DFT results

[PBE+D3(BJ)] AgCu2Ge (space group Pm), on the lattice of AgCu2Sn: N(E) within ~0.2 eV of E_F = 0.304 states/eV per atom
[r2SCAN meta-GGA] Pt (space group Fm-3m) (remark: doubtful): N(E) within ~0.2 eV of E_F = 1.772 states/eV per atom, energy relative to hcp = -54.99 meV atom⁻¹
[r2SCAN meta-GGA] monoclinic MoTa6 (space group C2/m, no. 12): N(E) within ~0.2 eV of E_F = 1.060 states/eV per atom
[GGA-PBE] L10 CuNi (space group P4/mmm, no. 123) (remark: doubtful): N(E) within ~0.2 eV of E_F = 1.083 states/eV per atom
[DFT-LDA] delta-tantalum nitride (space group Fm-3m, no. 225) (remark: doubtful): N(E) within ~0.2 eV of E_F = 0.361 states/eV per atom
[GGA-PBE] rhombohedral Co3NiZr2 (space group R-3m, no. 166): N(E) within ~0.2 eV of E_F = 1.240 states/eV per atom, spin polarization around the Fermi energy = -26.62 %, largest atomic spin magnetic moment = 0.444 Bohr magnetons
[DFT-LDA] tetragonal Zn2NiMn (space group P4/mmm, no. 123): N(E) within ~0.2 eV of E_F = 0.645 states/eV per atom, average Fermi velocity = 3.885 10⁵ m/s, spin polarization around the Fermi energy = -23.36 %, largest atomic spin magnetic moment = 2.385 Bohr magnetons
[revPBE] SnGe (space group I-4m2), +1.2% uniaxial strain along [110]: N(E) within ~0.2 eV of E_F = 0.461 states/eV per atom, average Fermi velocity = 12.06 10⁵ m/s
[PW91] rhombohedral MoTi2ZrN4 (space group R3m, no. 160), shear strain of +1.12% between the [0001] and [1-100] directions: N(E) within ~0.2 eV of E_F = 0.464 states/eV per atom
[DFT-LDA] trigonal ordered Sn0.5Ge0.5Se2 (space group P-3m1, no. 164), -2.4% [0001] uniaxial strain: N(E) within ~0.2 eV of E_F = 0.201 states/eV per atom, E_strain = 0.948 meV atom⁻¹, uniaxial stress (+ tensile, − compressive) = -0.558 GPa
[LDA+SOC] Na3In (space group Fm-3m): N(E) within ~0.2 eV of E_F = 0.575 states/eV per atom, average Fermi velocity = 6.210 10⁵ m/s
[WC] hexagonal Ru3LaSi2 (space group P6/mmm, no. 191): N(E) within ~0.2 eV of E_F = 0.952 states/eV per atom
[GGA-PBE] NbN (space group Fm-3m): N(E) within ~0.2 eV of E_F = 0.442 states/eV per atom, average Fermi velocity = 8.683 10⁵ m/s
[PBE+D3(BJ)] trigonal ordered NbS1.5Te0.5 (space group P3m1, no. 156): N(E) within ~0.2 eV of E_F = 0.961 states/eV per atom, elastic constant C11 = 139.1 GPa, elastic constant C12 = 50.69 GPa, elastic constant C13 = 15.74 GPa, elastic constant C33 = 69.62 GPa, elastic constant C44 = -3.34 GPa
[GGA-PBEsol] SrFePbBi (space group I4/mmm): N(E) within ~0.2 eV of E_F = 1.067 states/eV per atom, largest atomic spin magnetic moment = 2.238 Bohr magnetons
[DFT-LDA] tetragonal CuO (cupric oxide) (space group P42/mmc, no. 131), -0.75% biaxial strain parallel to (001): N(E) within ~0.2 eV of E_F = 0.551 states/eV per atom, average Fermi velocity = 3.054 10⁵ m/s, E_strain = 0.872 meV atom⁻¹, mean biaxial stress (tension positive) = -1.535 GPa